Calculated properties

Within DFT (LDA), V₂MnGaO₆ [#146] (remark: doubtful: it includes the strain energy of another functional's geometry) is found to have an enthalpy of mixing ΔH_mix from the R32 end members VMnO₃ and VGaO₃ of -4.961 meV/atom.